Calculated properties

In2 Rh3 Se2 (space group R-3m, #166) by r2SCAN meta-GGA → magnetic moment 0.00 μB per atom
Al3 Li12 Sn2 Zn3 (space group R3m, #160) by r2SCAN meta-GGA → magnetic moment 0.00 μB per atom